According to r2SCAN ΔSCF on r2SCAN+rVV10 geometries, a surface Ni atom (bonded to 4 Si, and to Cl of the adsorbate; 0.1 Å above the adsorbate-free surface's top heavy atom) beside intact adsorbed Si2Cl6 on clean NiSi(010) surface (indexed in Pnma with b as the shortest axis) (coverage 0.89 per nm²) (remark: its lab check passed, but had no case like this; the thin slab distorts; the surface is metastable, as it has a lower form; at best metastable, as a reacted form is lower) has a Ni 2p3/2 relative binding energy (substrate line set to zero) of -0.87 eV, a Ni 2p3/2 initial-state shift vs. the substrate line of -0.89 eV and a final-state component of the Ni 2p3/2 CLS (referenced to the substrate line) of 0.02 eV.